Calculated properties

Task: estimate the DFT (r2SCAN) result for Li₂TiTeO₆ in No. 34.
Answer: mass density 4.54 g/cm3 and formation energy with respect to competing phases -15 meV/atom

Q: What does rev-vdW-DF2 give for K₂SeS₄ in No. 18?
A: The mass density is 2.13 g/cm3 and the formation energy with respect to competing phases is 86 meV/atom.

Task: estimate the rev-vdW-DF2 result for MgTlAs in No. 166.
Answer: mass density 6.21 g/cm3, formation energy with respect to competing phases 9 meV/atom and N(E_F) 0.07 per eV per atom

Q: What does r2SCAN+rVV10 give for Sr8Bi3SbTe2 in P1?
A: The mass density is 5.62 g/cm3, the formation energy with respect to competing phases is -5 meV/atom and the cohesive energy is 3.64 eV per atom.

Task: estimate the DFT (r2SCAN) result for Y3SiN4F in I4/mcm.
Answer: mass density 5.64 g/cm3, formation energy with respect to competing phases 78 meV/atom and cohesive energy 6.22 eV per atom

Task: estimate the r2SCAN+U result for Cr₂P₄O₁₃ in No. 14.
Answer: mass density 3.19 g/cm3 and formation energy with respect to competing phases -2 meV/atom

Q: What does DFT (r2SCAN) give for Ti₃NbC₄ in No. 221?
A: The mass density is 5.66 g/cm3, the formation energy with respect to competing phases is 2 meV/atom, the cohesive energy is 7.28 eV per atom and the N(E_F) is 0.23 per eV per atom.

Task: estimate the DFT (r2SCAN) result for Pa₂GeO₆ in No. 15.
Answer: mass density 7.87 g/cm3, formation energy with respect to competing phases 115 meV/atom and cohesive energy 6.92 eV per atom

Q: What does DFT (PBEsol) give for Ti₁₃Pt₁₉N₆ in No. 221?
A: The mass density is 14.49 g/cm3 and the N(E_F) is 0.73 per eV per atom.

Q: What does r2SCAN+U give for Ba₁₆V₇MoF₄₈ in No. 2?
A: The mass density is 4.75 g/cm3 and the formation energy with respect to competing phases is 71 meV/atom.

Task: estimate the DFT (r2SCAN) result for CsNa2SrPt6B2 in P6/mmm.
Answer: mass density 10.83 g/cm3, cohesive energy 4.78 eV per atom and N(E_F) 0.28 per eV per atom

Task: estimate the DFT (PBEsol) result for TaW3B4 in Pm.
Answer: mass density 15.37 g/cm3, formation energy with respect to competing phases 21 meV/atom and N(E_F) 0.38 per eV per atom